orthorhombic La3Sb2Te [Immm, #71]
functional: r2SCAN+rVV10
calculated band gap with SOC: 0.00 eV

orthorhombic CuGdSrSe3 [Pnma, #62]
functional: hybrid DFT (HSE06)
calculated E_gap: 1.88 eV

Sc5MgIr6 [Immm]
functional: DFT (r2SCAN)
real part of the dielectric function at 633 nm: -9.6
imaginary part of the dielectric function at 633 nm: 14

monoclinic PdAcErSe3 [P2_1/m, #11]
functional: r2SCAN+rVV10
average electron effective mass: 0.44 m_0

orthorhombic Pd5CaB2 [Immm, #71]
functional: DFT (r2SCAN)
plasma frequency: 4.27 eV
square root of the mean-square Fermi velocity: 7.32 ×10⁵ m/s
electrical resistivity times electron MFP: 20.3 ×10⁻¹⁶ Ω m²
lowest free-carrier plasma energy: 3.54 eV
Drude plasma energy (maximum over directions): 5.14 eV
resistivity–mean free path product along the best axis: 15.2 ×10⁻¹⁶ Ω m²

monoclinic Rh2Mg3Sr4 [C2/m, #12]
functional: DFT (r2SCAN)
position of the reflectivity dip: 440 nm
dip reflectivity R_dip: 44 %

orthorhombic CrZrGe [Pnma, #62]
functional: DFT (r2SCAN)
ΔH_f: -0.58 eV per atom

monoclinic FrLi5B2O6 [C2/c, #15]
functional: r2SCAN shifted to the HSE06 gap
n(589 nm) at 18° from c: 1.61
n_b(589 nm): 1.63
refractive index at 589 nm in a direction 62° from the a axis: 1.64

ZnIn8 [I4/mmm]
functional: DFT (r2SCAN)
ΔH_f: 0.04 eV per atom

2H-MoS2
functional: r2SCAN+rVV10
ΔE(VB1–VB2): 0.53 eV

NaCa2EuF8 [I4/mmm]
functional: DFT (r2SCAN)
effective mass of electrons in the (001) plane: 33 m_0

tetragonal YSbOSe2 [P4/nmm, #129]
functional: hybrid DFT (HSE06)
calculated band gap with SOC: 0.14 eV

LiAgRuBr6 [P-31c]
functional: r2SCAN+rVV10
calculated E_gap: 0.00 eV

tetragonal GaK4Cl5 [I4/m, #87]
functional: hybrid DFT (HSE06)
calculated smallest direct gap: 4.46 eV
calculated band gap with SOC: 4.44 eV

orthorhombic Ga3LaCa [Cmcm, #63]
functional: DFT (r2SCAN)
average net Bader charge per Ca atom: 1.36 e
average net Bader charge per La atom: 1.47 e
average net Bader charge per Ga atom: -0.94 e

rhombohedral Pt2Ti5C3 [R-3m, #166]
functional: DFT (r2SCAN)
PDOS(E_F) of titanium 3d orbitals per eV per atom of Ti: 0.88
PDOS(E_F) of platinum 5d orbitals per eV per atom of Pt: 0.33
PDOS(E_F) of carbon 2p orbitals per eV per atom of C: 0.10

rhombohedral PaCeN2 [R-3m, #166]
functional: DFT (r2SCAN)
zz component of the N electric-field-gradient tensor in its principal axis system: 0.32 ×10²¹ V/m²
asymmetry parameter of the electric field gradient at N: 0.18
magnitude of e²qQ/h at the N site: 0.160 MHz
highest ν_NQR(N): 0.127 MHz

tetragonal AuPdVTa [P4mm, #99]
functional: DFT (r2SCAN)
number of electrons in occupied 5d states per Ta atom: 3.9
barycentre of the filled part of the Ta 5d band referenced to the Fermi energy: -2.50 eV
number of electrons in occupied 3d states per V atom: 3.9
barycentre of the filled part of the V 3d band referenced to the Fermi energy: -1.60 eV
number of electrons in occupied 4d states per Pd atom: 9.2
barycentre of the filled part of the Pd 4d band referenced to the Fermi energy: -3.69 eV

Th3P4-type Gd3S4
functional: DFT (r2SCAN)
zz component of the Gd electric-field-gradient tensor in its principal axis system: 10.5 ×10²¹ V/m²
asymmetry parameter of the electric field gradient at Gd: 0.09
magnitude of e²qQ/h at the Gd site: 322 MHz
highest ν_NQR(Gd): 161 MHz
zz component of the S electric-field-gradient tensor in its principal axis system: 1.59 ×10²¹ V/m²
asymmetry parameter of the electric field gradient at S: 0.02

cubic ReCs2Cl6 [Fm-3m, #225]
functional: r2SCAN+rVV10 shifted to the HSE06 gap
direct absorption edge (α = 10 μm⁻¹): 3.32 eV
coefficient of direct absorption for 589 nm light: 0.00 per μm
ideal PCE at 0.5 μm absorber thickness (direct transitions only): 1.2 %

Ag7SbTe6 [R3]
functional: r2SCAN+rVV10
PDOS(E_F) of silver 4d orbitals per eV per atom of Ag: 0.16
PDOS(E_F) of antimony 5s orbitals per eV per atom of Sb: 0.21
PDOS(E_F) of antimony 5p orbitals per eV per atom of Sb: 0.14
PDOS(E_F) of tellurium 5s orbitals per eV per atom of Te: 0.010
PDOS(E_F) of tellurium 5p orbitals per eV per atom of Te: 0.90

cubic ZnRhFeTa [F-43m, #216]
functional: DFT (r2SCAN)
⟨V_Bader⟩(Ta): 13.6 Å³
⟨V_Bader⟩(Fe): 12.8 Å³
⟨V_Bader⟩(Rh): 17.7 Å³
⟨V_Bader⟩(Zn): 11.7 Å³

hexagonal Sn3Y5Ge [P6_3/mcm, #193]
functional: DFT (r2SCAN)
position of the reflectivity dip: 400 nm
dip reflectivity R_dip: 38 %

orthorhombic In5Mg3Ba2 [Ibam, #72]
functional: DFT (r2SCAN)
zz component of the Ba electric-field-gradient tensor in its principal axis system: 2.73 ×10²¹ V/m²
asymmetry parameter of the electric field gradient at Ba: 0.28
magnitude of e²qQ/h at the Ba site: 15.6 MHz
highest ν_NQR(Ba): 7.89 MHz

tetragonal Al4IrLaSi2 [P4/mmm, #123]
functional: DFT (r2SCAN)
density of states at the Fermi level: 0.28 per eV per atom

orthorhombic LiRbBr2 [Cmcm, #63]
functional: GW (G₀W₀@r2SCAN)
calculated smallest direct gap: 7.33 eV
Z factor at the valence band edge: 0.82
quasiparticle renormalization factor Z at the CBM: 0.87
calculated band gap with SOC: 7.23 eV
calculated lowest direct energy gap with spin–orbit effects: 7.23 eV

orthorhombic CdCaNa2As2 [Pmc2_1, #26]
functional: r2SCAN shifted to the HSE06 gap
calculated E_onset − E_g: 0.14 eV
direct absorption edge (α = 10 μm⁻¹): 2.22 eV
coefficient of direct absorption for 589 nm light: 8.3 per μm
ideal PCE at 0.5 μm absorber thickness (direct transitions only): 24.2 %

monoclinic RuCaBO5 [C2/c, #15]
functional: DFT (r2SCAN)
⟨V_Bader⟩(Ca): 11.3 Å³
⟨V_Bader⟩(Ru): 9.7 Å³
⟨V_Bader⟩(B): 1.3 Å³
⟨V_Bader⟩(O): 12.1 Å³

tetragonal In4AuLa5 [P4/mmm, #123]
functional: DFT (r2SCAN)
modulus of elasticity in shear: 21.1 GPa
E-modulus: 55.9 GPa
Poisson's ratio: 0.32
ρ: 7.46 g/cm3
bulk modulus: 51.8 GPa
Ranganathan–Ostoja-Starzewski anisotropy index: 2.2

C13H14N4O5 [P-1]
functional: r2SCAN+rVV10
⟨V_Bader⟩(C): 9.3 Å³
⟨V_Bader⟩(H): 5.5 Å³
⟨V_Bader⟩(O): 16.1 Å³
⟨V_Bader⟩(N): 9.4 Å³

CaGeO3 perovskite [Pnma, #62]
functional: DFT (r2SCAN)
zz component of the Ca electric-field-gradient tensor in its principal axis system: -2.27 ×10²¹ V/m²
asymmetry parameter of the electric field gradient at Ca: 0.76
magnitude of e²qQ/h at the Ca site: 2.24 MHz
highest ν_NQR(Ca): 0.450 MHz
zz component of the Ge electric-field-gradient tensor in its principal axis system: 0.37 ×10²¹ V/m²
asymmetry parameter of the electric field gradient at Ge: 0.55

monoclinic Ge3MoF9 [Cc, #9]
functional: r2SCAN+U
bulk/shear modulus ratio: 2.31
longitudinal sound velocity: 2.29 km/s
transverse elastic wave velocity v_t: 1.20 km/s
average sound velocity: 1.34 km/s
Θ_D: 155 K
theoretical minimum κ_L: 0.39 W/(m·K)